First-principles data

r2SCAN meta-GGA run on 4H-SiC (space group P63mc), P on Si's site next to a vacancy of C finished: pair binding energy ((P(Si)–V(C))••• from P(Si)• + V(C)••, energy released on pairing) = -0.88 eV, pair binding energy ((P(Si)–V(C))•• from P(Si)• + V(C)•, energy released on pairing) = 0.16 eV, pair binding energy ((P(Si)–V(C))• from P(Si)• + V(C)×, energy released on pairing) = 1.01 eV, pair binding energy ((P(Si)–V(C))× from P(Si)• + V(C)′, energy released on pairing) = 1.57 eV, pair binding energy ((P(Si)–V(C))′ from P(Si)• + V(C)′′, energy released on pairing) = 1.90 eV
r²SCAN+rVV10 run on 2H-niobium(IV) selenide finished: shortest Nb–Se bond length = 2.61 Å
r²SCAN with HSE06 band edges run on monoclinic strontium thiocyanate (space group C2/c), native S interstitial, in equilibrium with the phases into which the crystal would decompose finished: defect formation energy ΔHD,q (q = +2, EF = EV) = 0.57 eV, defect formation energy ΔHD,q (q = +1, EF = EV) = 0.93 eV, defect formation energy ΔHD,q (q = 0, EF = EV) = 1.53 eV, defect formation energy ΔHD,q (q = -1, EF = EV) = 4.77 eV, defect formation energy ΔHD,q (q = -2, EF = EV) = 8.27 eV
r²SCAN+U run on orthorhombic barium yttrium nickel oxide BaY2NiO5(011) (space group Immm), terminated by half a plane of Ba, with O beneath, from the bulk band edges finished: E_vac − E_CBM = 0.29 eV
HSE06 hybrid DFT run on delafossite LaCuO2 (space group R-3m), (02-21) surface, ending in half a plane of La over O, from the bulk band edges finished: E_vac − E_CBM = 0.35 eV
r2SCAN meta-GGA run on HfZrO4 (space group Pc), Ca migration by the interstitial mechanism, ordered ferroelectric, charge +2 (remark: r2SCAN's barrier changed by +0.34 eV from the smaller supercell to the larger, so it may not be converged in the cell's size) finished: migration barrier Em in the [1 0 0] direction = 2.20 eV, upper limit of the migration energy within the (0 1 0) plane = 2.31 eV, three-dimensional diffusion barrier (upper limit) = 2.46 eV
r²SCAN+rVV10 run on triclinic Sb2S6O21(012) (space group P-1), terminated by O (out of SbSO), with SO (out of SO4), 2 O, Sb (out of SbO), half a plane of O, O (out of SbO), SO, S, 3 O (out of SO4), O, 3 O, O, S2O6, SbS (out of SbSO) and SbSO beneath finished: surface energy σ = 0.26 J m⁻²
r²SCAN with HSE06 band edges run on hexagonal BaGeSi3O9 (space group P-6c2), K incorporated on the Ba sublattice, in the growth that favours it most (remark: further charges may be stable) finished: midgap formation energy = -0.02 eV
r2SCAN meta-GGA run on monoclinic palladium rhodium telluride Pd2RhTe4(100) (space group C2/m), Pd-terminated, with Te beneath finished: surface energy σ = 0.16 J m⁻²
HSE06 hybrid DFT run on cubic trimagnesium diphosphide, Si incorporated on the P sublattice, site 8a at 0 0 0 finished: (3+/0) CTL above the VBM = 0.54 eV, (3+/0) CTL below the CBM = 1.70 eV, (0/-) CTL above the VBM = 0.89 eV, (0/-) CTL below the CBM = 1.35 eV
HSE06 hybrid DFT run on orthorhombic strontium arsenide Sr5As4(110) (space group Cmce), terminated by half a plane of Sr, with Sr and As beneath, from the bulk band edges finished: IP = 3.02 eV
HSE06 hybrid DFT run on orthorhombic lanthanum chromium nitride La2CrN4(001) (space group Pnma), La-terminated, with 2 N beneath, from the bulk band edges finished: E_vac − E_CBM = 1.07 eV
r²SCAN with HSE06 band edges run on tetragonal Cd2GeSiP4 (space group I-4), Sb incorporated on the Ge sublattice finished: number of unpaired electrons in the +1 charge state = 0.00, number of unpaired electrons in the 0 charge state = 1, number of unpaired electrons in the -1 charge state = 0.00
r²SCAN+rVV10 run on rhombohedral CrSiSe3 (space group R-3) finished: exfoliation energy (E_exf) = 18.4 meV Å⁻², energy cost per atom of exfoliating a layer = 62 meV/atom, ionisation energy of the monolayer = 6.00 eV, 1L electron affinity = 4.38 eV
r²SCAN+rVV10 with HSE06 band edges run on anti-Ruddlesden–Popper Ca4Bi2O, Li incorporated on the Ca sublattice, site 4c at 0 0.5 0 finished: (0/-) CTL above the VBM = 0.01 eV, (0/-) CTL below the CBM = 1.42 eV
r²SCAN with HSE06 band edges run on alpha-aluminium oxide, Mn incorporated on the Al sublattice (remark: further charges may be stable) finished: full width at half maximum of the emission band at 300 K for hole capture at charge -1 = 0.82 eV
r²SCAN+U run on MnP2O7 (space group P21/c), (010) surface, ending in O over O, from the bulk band edges finished: E_vac − E_CBM = 6.50 eV
r²SCAN with HSE06 band edges run on tetragonal barium strontium gold oxide BaSr4Au2O8 (space group I4/mmm), vacancy on the Ba sublattice, in the growth that favours it most (remark: further charges may be stable) finished: defect formation energy ΔHD,q (q = -1, EF = EV) = 3.32 eV, defect formation energy ΔHD,q (q = -2, EF = EV) = 4.13 eV
r²SCAN+rVV10 run on cubic AsTe(110) (space group Fm-3m), terminated by half a plane of AsTe, with AsTe beneath finished: work function φ = 4.45 eV
HSE06 hybrid DFT run on wurtzite gallium(III) nitride (space group P6_3mc), Ca–Zn defect pair (Ca(Ga)–Zn(Ga)) (remark: the host may rearrange around Ca_Ga–Zn_Ga(+1)) finished: pair binding energy ((Ca(Ga)–Zn(Ga))• from Ca(Ga)• + Zn(Ga)×, energy released on pairing) = 0.93 eV
r2SCAN meta-GGA run on monoclinic Co-Ni compound CoNi5(100) (space group C2/m), terminated by 2 Ni, with CoNi beneath finished: scalar surface stress ½ Tr f (positive if tensile) = 1.6 N/m
r²SCAN+rVV10 run on monoclinic Sr-In-Bi compound Sr3In2Bi4 (space group C2/c) finished: formation enthalpy = -0.71 eV atom⁻¹
r2SCAN meta-GGA run on orthorhombic barium monoaluminate(101) (space group P2_12_12_1), O-terminated, with 2 Al beneath and, on the other side, Ba4O4-terminated, with O beneath finished: mean surface energy γ = 1.33 J m⁻², filled surface-state position with respect to the VB maximum = 0.73 eV, tensile surface stress averaged over both faces and all in-plane directions = 0.2 N/m
r²SCAN+rVV10 run on Cd0.486Mg0.514Te (space group F-43m), random alloy finished: average volume per atom = 34.0 Å3/atom
r²SCAN with HSE06 band edges run on tetragonal Ta-Fe-Pt-Sn compound Ta2FePtSn2 (space group I-42d), H interstitial finished: (+/-) CTL above the VBM = 1.15 eV, (+/-) CTL below the CBM = 0.25 eV
r2SCAN meta-GGA run on cubic Ba-Zn compound BaZn13(110) (space group Fm-3c), terminated by half a plane of BaZn, with Zn beneath finished: surface energy σ = 1.08 J m⁻²
r2SCAN meta-GGA run on Ba4Ti3O10 (space group Fmm2), (110) surface, ending in half a plane of O over half a plane of O, BaO, Ti, half a plane of O and BaO finished: scalar surface stress ½ Tr f (positive if tensile) = -0.5 N/m
r²SCAN with HSE06 band edges run on calcium monoaluminate-II, H interstitial, in the growth that favours it most finished: midgap formation energy = 0.94 eV
RPA+ on r²SCAN's orbitals run on BAs, Au migration by the interstitial mechanism, zinc-blende, charge -1 (remark: r2SCAN's own value at that k-point differs by 0.42 eV from that with the cell's usual sampling, so the defect's levels disperse or its state differs; this method missed its lab check) finished: E_mig (within the (1 1 -1) plane) = 1.67 eV
HSE06 hybrid DFT run on orthorhombic CuPdSbS3 (space group P2_12_12_1), Sb-on-Pd antisite finished: (+/-) CTL above the VBM = 0.84 eV, (+/-) CTL below the CBM = 0.51 eV
r2SCAN meta-GGA run on monoclinic hafnium dioxide, Ba–Li defect pair (Ba(Hf)–Li(i)) finished: metastable (0/-) CTL above the VBM = 0.73 eV
r²SCAN with HSE06 band edges run on BaCuScS3 (space group Cmcm), Cu vacancy, in the growth that favours it most finished: defect formation energy ΔHD,q (q = +1, EF = EV) = 1.35 eV, defect formation energy ΔHD,q (q = 0, EF = EV) = 0.80 eV, defect formation energy ΔHD,q (q = -1, EF = EV) = 0.83 eV